Calculated properties

[ωB97X-D3(BJ)] gaseous YS⁺, singlet, cation of: yttrium monosulfide: r(Y-S) = 2.196 Å